DFT results

Q: What does HSE06 on r2SCAN geometries give for an O atom (bonded to 2 In and 1 Ga; 3.71 Å from the defect) at an O vacancy holding two H (charge +2; as one H on metal and a hydroxyl; the missing O was bonded to 2 In, 1 Ga and 1 Zn; nearest metals In at 2.0 Å, Zn at 2.1 Å, Ga at 2.3 Å, In at 2.8 Å and Zn at 3.2 Å) in amorphous InGaZnO4 (remark: such values missed their lab check; a learned potential made the glass)?
A: The ¹⁷O quadrupole coupling constant (C_Q) is 5.80 MHz.